Computed values

## CuBe (Pm-3m), in shear on (110) along [1-11], other stresses relaxed
r2SCAN results
remark: the structure may change to another form before the highest stress
min. Cu-Cu distance at max. stress (neighbors defined at zero strain): 2.45 Å
maximum Cu-Cu distance at maximum stress among pairs that are neighbors at zero strain: 3.19 Å
min. Be-Be distance at max. stress (neighbors defined at zero strain): 2.45 Å
maximum Be-Be distance at maximum stress among pairs that are neighbors at zero strain: 3.19 Å
shortest Cu–Be bond length at peak stress among bonds present in the unstrained crystal: 2.33 Å
length of the longest original Cu–Be bond at the stress maximum: 2.42 Å